DFT results

PBEsol predicts that a (112̄0) slab of ordered Mg₀.₅Zn₀.₅Se (~8 Å thick ({110} of the parent cubic lattice), outermost Se replaced by O) has a mean nearest-neighbour distance of 2.177 Å, a thickness d from the bottommost to the topmost atom of 6.043 Å and a minimum distance d_min from a substitution site to any atom in the rest of the slab of 1.908 Å. RPBE predicts that Ge substituting for Si (site 1 of 8) in Ti2NbVSi8 (Pmm2) (6.25% Ge) has an average DOS within approximately ±0.4 eV of the Fermi level of 0.442 states/eV per atom. PBEsol predicts that hexagonal Laves phase Mg₂Ca has a heat of formation of -0.12 eV/atom. Experiment gives it a formation enthalpy of -40.2 kJ/mol (Laves phase, 298 K, Sn solution calorimetry). MACE-MPA-0 (machine-learned potential) gives PbAl₂Mn₂Ge (P4mm) a C44 of 40.46 GPa and a polycrystalline Poisson's ratio ν (Hill average) of 0.258. PBE predicts that the (110) surface of CoAgAl2 (P4/mmm) (8.2 Å film) has an E_vac − EF of 4.69 eV. PBE gives TaTiSi₂ (Immm) a mean atomic volume of 15.3 Å³ per atom. SevenNet-0+D3(BJ) (machine-learned potential) gives ordered Hg₀.₅Mg₀.₅Te (R3m) a heat of formation of -0.45 eV/atom. PBE predicts that GaAs (P3m1) has a length of lattice vector a of 4.066 Å and a cell parameter along the c axis of 6.693 Å. PBE+D3(BJ) predicts that a free-standing 2D crystal of 3R-molybdenum disulphide (R3m) (1L nanosheet) has a calculated band gap of 1.79 eV. LAK predicts that a sheet of Hf4ZrSe10 (C2/m) (2 layers) has a conduction band minimum below the vacuum level of 4.93 eV. r2SCAN predicts that Ge substituting for B (Ge_B) (next to 4 N) in B₄N₃As (Pmm2) (12.5% Ge substitution) has an average DOS within approximately ±0.4 eV of the Fermi level of 0.111 states/eV per atom. SevenNet-0 (machine-learned potential) predicts that a neutral Mg vacancy in MgCd2ZnO4 (Amm2) (32-atom cell, from the pure elements) has a formation energy E_f of 7.54 eV. r2SCAN gives Ga₃Te₄ (Fd3̄m) a heat of formation of -0.22 eV/atom. vdW-DF-cx gives a (110) slab of Al₂RhRu (film thickness ~10 Å) an average DOS within approximately ±0.2 eV of the Fermi level of 0.580 states/eV per atom. PBE predicts that ruthenium(101̄0) (9.4 Å thick film) has a specific surface energy of 3.00 J/m^2. HSE06@PBE predicts that ordered WSe₁.₅S₀.₅ (Cm) has a calculated min. direct gap of 1.790 eV.